{"formula": "elementary step NH3* → NH2* + H* on NH-covered Mo(110) with 7.1 preadsorbed NH per nm²", "case": "slab cell with a surface area of 1.12 nm²", "xc": "rev-vdW-DF2", "remark": "not checked against measurements; the layer rearranges into a lower form than its reference; the layer has a lower arrangement that the search missed; the search may have missed a lower arrangement of the layer", "reaction energy (each species adsorbed separately) [eV]": -0.85}
{"formula": "CH3CH* + O* → CH2CH* + OH* on Ru(10-15)", "xc": "RPBE//rev-vdW-DF2", "remark": "not checked against measurements", "reaction energy (each species adsorbed separately) [eV]": 0.39}
{"formula": "methyl-terminated amorphous SiO2 (model SiOCH, 2.8 Si-CH3 nm⁻² and 1.4 OH nm⁻²) with MoCl5 chemisorbed via O-H* + MoCl5 → O-MoCl4* + HCl", "case": "reaction MoCl4* + H2 → MoHCl3* + HCl, in-plane cell area 1.45 nm²", "xc": "rev-vdW-DF2//r²SCAN+rVV10", "remark": "not checked against measurements; one patch of a glass that a learned potential made; the reference surface relaxed to a lower form; the slab may have a lower form", "reaction energy (from the separated reactants to the separated products) [eV]": 0.87}
{"formula": "Si(110) at 1 ML H coverage (one H on every top-layer Si)", "case": "reaction Si-H* + aniline → Si-NHPh* + H2, in-plane cell area 1.25 nm²", "xc": "r²SCAN+rVV10", "remark": "not checked against measurements", "reaction energy (from the separated reactants to the adsorbed products) [eV]": -0.45, "reaction energy (from the separated reactants to the separated products) [eV]": -0.40, "desorption energy of the gaseous product [eV]": 0.05}